crystal & symmetry & case & method & result \\
\hline
TiSiGe(0 0 1) surface & #13 & 6.3 Å film & DFT (r2SCAN) & calculated band gap E$_{g}$ 0.00 eV \\
Y$_{2}$PdGa$_{7}$ intermetallic & #115 & point defect $\mathrm{Cd_{Ga}}$ (site 2 of 5), 1 in 28 & rev-vdW-DF2 & D(E) averaged from about 0.4 eV below to about 0.4 eV above E$_{F}$ 0.309 states/eV per atom \\
NaAlP2Se6 & - & sheet & r2SCAN+rVV10 & EA 3.78 eV \\
Ru$_{3}$Co$_{2}$Ni intermetallic & #156 & - & MACE-MPA-0 (machine-learned potential) & ΔE$_{f}$ 0.12 eV/atom \\